Task: estimate the r²SCAN+rVV10 result for a free-standing (100) film of 8 cation layers cut from tetragonal (P42/nmc) ZrO2 (indexed on a 3.6 × 3.6 × 5.2 Å cell, with 3 HCl taken up on each face per 37 Å² cell) (remark: not checked against measurements; some molecules are loosely bound and turn easily; sensitive to the arrangement of H).
Answer: abs(E_vac(top face) − E_vac(bottom face)) 0.00 eV

Q: What does LDA on r²SCAN+rVV10 geometries give for a slab model of the tetragonal HfO2 (112) surface (P42/nmc, free-standing, 8 cation layers) (indexed on a 3.6 × 3.6 × 5.2 Å cell, with 1 HCl taken up on each face per 36 Å² cell) (remark: not checked against measurements; it may have no barrier to the lower form; sensitive to the arrangement of H; only metastable)?
A: The abs(E_vac(top face) − E_vac(bottom face)) is 0.01 eV.

Task: estimate the r²SCAN on r²SCAN+rVV10 geometries result for a free-standing (10-10) film of 6 cation layers cut from wurtzite (P63mc) GaN (2×1 cell, with 3 H2O taken up on each face per 33 Å² cell) (remark: not checked against measurements; some molecules are loosely bound and turn easily; sensitive to the arrangement of H).
Answer: abs(E_vac(top face) − E_vac(bottom face)) 0.00 eV

Task: estimate the LDA on r²SCAN+rVV10 geometries result for an isolated slab with 6 metal-atom layers built from bulk P21/c Hf0.5Zr0.5O2 in the (100) orientation (Hf and Zr in alternate planes, with 2 NH3 taken up on each face per 27 Å² cell) (remark: not checked against measurements; sensitive to the arrangement of H).
Answer: abs(E_vac(top face) − E_vac(bottom face)) 0.01 eV